Simulation summary

[r2SCAN on r2SCAN+rVV10 geometries] H/Si(111) (1 ML, one H on each top Si), surface Si atom (bonded to 3 Si, and to Mo of the adsorbate; level with the adsorbate-free surface's top heavy atom) beside the adsorbed product of the step Si-H* + MoO2Cl2 → Si-MoO2Cl* + HCl, surface coverage 0.87 nm⁻² (remark: the product may have lower forms): ground-state Bader charge of Si = -0.11 e, QTAIM charge of Si in the presence of the core hole, including the hole's charge = -1.36 e
[r²SCAN] α-quartz SiO2, Au_Si center, net charge -3 e: Q_Si (Bader, single atom at r = 3.8 Å from the defect centre) = 3.23 e